First-principles data

Formula & Case & Method & Remark & Mean length of the stretching bonds [Å] & Cartesian force constant between the bond's two atoms (along the bond) [eV/Å²] & Share of the named motion in the band [%] \\
\hline
(101) surface of α-cristobalite SiO$_{2}$ with 4.9 Q³ silanols/nm² & band of the Hf-O stretch of OH bonded to Hf (the lower in wavenumber of 2 such; one mode per cell) at the reacting site after the step Hf-O-H* + SiCl4 → Hf-O-SiCl3* + HCl (earlier: HfCl4 binds at O-H and loses Cl as HCl, then H2O replaces the grafted group's Cl with OH, releasing HCl (three times)), slab model with a cell area of 1.6 nm² & r²SCAN+rVV10 & the product may have lower forms & 2.010 & 15.6 & 74 \\